Calculated properties

Q: What does HSE06 give for the (001) surface of CsO3 [P21/c] (7.7 Å film) (remark: doubtful: this k-mesh is coarse for a metal)?
A: The electron affinity χ is 3.35 eV.

Task: estimate the HSE06+D3 result for a 2D form of bismuth sulfide bromide [P2_1/m, no. 11] (2 layers).
Answer: electron affinity χ 4.75 eV

Task: estimate the PBEsol result for delafossite ScCuO2 (11-20) [R-3m, no. 166] (4.8 Å film).
Answer: electron affinity χ 1.99 eV

Q: What does HSE06 give for dithallium tritelluride (010) [C2/c, no. 15] (12.9 Å film)?
A: The electron affinity χ is 3.79 eV.